First-principles data

CaCl4Tl2 in No. 12 by DFT (PBEsol) => bulk elastic modulus 13 GPa
Al3Cu2GaO8 in No. 166 by MACE-MPA-0 (machine-learned potential) => bulk elastic modulus 172 GPa
CaO3Pt in No. 63 by DFT (PBEsol) => bulk elastic modulus 166 GPa
S4TeZn5 in No. 156 by DFT (PBEsol) => bulk elastic modulus 70 GPa
Be2Zn3S4Se in I-4m2 by DFT (PBEsol) => bulk elastic modulus 82 GPa
MgOY3 in No. 221 by hybrid DFT (HSE06) => bulk elastic modulus 74 GPa
Hf2NbSi in No. 123 by DFT (PBEsol) => bulk elastic modulus 143 GPa
AgAlSr2 in No. 38 by MACE-MPA-0 (machine-learned potential) => bulk elastic modulus 25 GPa